Computed values

Al0.875Ga0.125N–Al0.125Ga0.875N heterointerface, strained to AlN (0001) by HSE06 with spin–orbit coupling → barrier height for electrons going from Al0.875Ga0.125N to Al0.125Ga0.875N -1.019 eV, calculated bandgap of Al0.875Ga0.125N 5.327 eV, calculated bandgap of Al0.125Ga0.875N 3.584 eV
GaAs0.25Sb0.75/In0.3125Ga0.6875As on InP(001) by HSE06 with spin–orbit coupling → barrier height for electrons going from GaAs0.25Sb0.75 to In0.3125Ga0.6875As -0.594 eV, barrier height for holes going from GaAs0.25Sb0.75 to In0.3125Ga0.6875As 0.549 eV, calculated bandgap of GaAs0.25Sb0.75 0.634 eV, calculated bandgap of In0.3125Ga0.6875As 0.589 eV
NaTaO3–NaNbO3 heterointerface, strained to NaTaO3 (001) by a dielectric-dependent hybrid with spin–orbit coupling (remark: this method failed a lab check: barrier for electrons) → barrier height for electrons going from NaTaO3 to NaNbO3 -0.749 eV
KTa0.5Sb0.5O3–La0.5Y0.5Al0.25In0.75O3 heterointerface, strained to KTa0.5Sb0.5O3 (001) by a dielectric-dependent hybrid with spin–orbit coupling (remark: this method failed a lab check: barrier for electrons) → barrier height for electrons going from KTa0.5Sb0.5O3 to La0.5Y0.5Al0.25In0.75O3 0.652 eV